Calculated properties

BP (F-43m) with Sn on 6.25% of the B sites (2.7×10²¹ cm⁻³), periodic array of neutral dopants, at the undoped r2SCAN lattice, no spin-orbit coupling
functional: LAK on r2SCAN geometries
remark: the same calculation in HSE06 missed its lab check
rigid-band electron optical effective mass of the undoped host at equal carrier density: 0.452 m_0
unscreened Drude plasma frequency of the pure host with equivalent rigid-band electron doping: 2.86 eV

P-doped Si$_{3}$Ge (P-4m2, 1.04% of Si sites substituted, 3.8×10²⁰ cm⁻³), ordered alloy, periodic neutral dopants, site beside 4 Si, r2SCAN lattice of the undoped material, site symmetry -42m, SOC not included
functional: HSE06 on r2SCAN geometries
remark: this method missed its lab check; another form is close in energy, and other methods may prefer it; the sampled k-points may miss some valleys
optical effective mass of the undoped host with the same number of electrons added in a jellium background: 0.419 m_0
unscreened free-carrier plasma energy of the undoped crystal with as many electrons and a uniform neutralising background: 1.11 eV

InAlP$_{2}$ in space group P-4m2 doped to 1.4×10²¹ cm⁻³ with Te on the P sublattice (6.25% of sites), ordered-alloy model without spin-orbit coupling, periodic arrangement of neutral dopant atoms, undoped bulk r2SCAN cell dimensions
functional: r²SCAN
remark: the same calculation in HSE06 missed its lab check; the sampled k-points may miss some valleys
optical effective mass of the undoped host with the same number of electrons added in a jellium background: 0.445 m_0
unscreened free-carrier plasma energy of the undoped crystal with as many electrons and a uniform neutralising background: 2.05 eV

Al-site-doped AlP (F-43m) with 3.8×10²⁰ Si atoms per cm³ (1.56% of that sublattice), regularly spaced neutral dopants, constrained to the pristine r2SCAN cell, no SO coupling
functional: TASK on r2SCAN geometries
remark: the same calculation in HSE06 missed its lab check
rigid-band electron optical effective mass of the undoped host at equal carrier density: 0.374 m_0
unscreened Drude plasma frequency of the pure host with equivalent rigid-band electron doping: 1.18 eV

BAs:Mg (F-43m, [Mg] = 2.3×10²¹ cm⁻³, 6.25% of the B sublattice), regularly spaced neutral dopants, constrained to the pristine r2SCAN cell, no SO coupling
functional: r²SCAN
remark: the same calculation in HSE06 missed its lab check
optical m* (undoped host, RBA, same hole density p): 0.379 m_0
unscreened ħω_p (undoped host, rigid bands, same hole concentration): 2.88 eV

BAs (F-43m) with Zn on 1.56% of the B sites (5.7×10²⁰ cm⁻³), periodic array of neutral dopants, at the undoped r2SCAN lattice, no spin-orbit coupling
functional: LAK on r2SCAN geometries
remark: the same calculation in HSE06 missed its lab check
optical m* (undoped host, RBA, same hole density p): 0.338 m_0
unscreened ħω_p (undoped host, rigid bands, same hole concentration): 1.53 eV

heavily Sb-doped diamond (Fd-3m, doping concentration 2.8 × 10²¹ cm⁻³, 1.56% of C lattice sites), regularly spaced neutral dopants, constrained to the pristine r2SCAN cell, no SO coupling
functional: TASK on r2SCAN geometries
remark: the same calculation in HSE06 missed its lab check
rigid-band electron optical effective mass of the undoped host at equal carrier density: 0.403 m_0
unscreened Drude plasma frequency of the pure host with equivalent rigid-band electron doping: 3.08 eV

2H-phase MoSe$_{2}$ (P63/mmc) with 4.17% Zr-for-Mo substitution (dopant concentration 6.7×10²⁰ cm⁻³), layered bulk, neutral dopants in a periodic supercell, undoped r2SCAN+rVV10 lattice parameters, without SOC
functional: LAK on r2SCAN+rVV10 geometries
remark: the same calculation in HSE06 missed its lab check
optical m* (undoped host, RBA, same hole density p): 0.990 m_0
unscreened ħω_p (undoped host, rigid bands, same hole concentration): 1.37 eV